formula, space group, functional, "energy of mixing ΔE_mix (reference states: InYAl2N4 and ScYAl2N4, both in space group P3m1) [meV/atom]", hole effective mass (harmonic mean over directions) [m_e]
Sc2InY3Al6N12, P31m, PBE, 3.470, 1.083